Simulation summary

- ZrSnTe4, 2D slab, both in-plane lattice constants changed by -2%: GGA-PBE E_strain 7.354 meV/atom, avg. in-plane σ2D (tension > 0) -1.134 N/m
- MgNiH2 (P4/mmm, no. 123), biaxial ε∥ = +1%, (001) plane: PET-OMAD-S (machine-learned potential) volume per atom 8.4 Å³/atom
- ScTaSn2 (Pmn21, no. 31): r2SCAN meta-GGA theoretical E_gap 0.00 eV
- Mg2ZnO3 (Immm, no. 71), (010)-plane biaxial strain: +2%, cell clamped out of plane: HSE06@PBE theoretical min. direct gap 4.542 eV
- In2GaSe2S, sheet, +1.5% uniaxial strain along a shortest lattice vector, other dimensions held: GGA-PBEsol theoretical E_gap 1.47 eV
- CdZnTe2 (P-4m2, no. 115), uniaxial strain ε = -1.6% along [001]: Stillinger-Weber (force field) E_strain 1.092 meV/atom, uniaxial stress (+ tensile, − compressive) -0.697 GPa
- In2CO (P-6m2, no. 187): GGA-PBE (remark: without LO-TO splitting) highest phonon wavenumber at q = 0 (without LO–TO splitting) 440 1/cm
- MgCdSiGeO6 (R3, no. 146): GGA-PBE electron effective mass m* 0.30 m₀
- SnGeSb4Te8 (Cm, no. 8): GGA-PBEsol shortest Sn nearest-neighbour distance 2.887 Å, largest Sn–ligand distance in the first coordination shell 3.352 Å
- Ti3GeO8 (P2), on the lattice of Sn3GeO8: revPBE harmonic average of the effective mass of holes over crystal directions 1.994 m₀
- CsRbZrF6 (P-3m1, no. 164): GGA-PBEsol (remark: doubtful: the result may have an error that comes from the set-up or the analysis) electron effective mass m* 3.32 m₀
- Fe3NiB2 (Fmm2, no. 42), under +2.25% shear between [001] and [100]: DFT-LDA magnetic moment per atom 1.05 Bohr magnetons per atom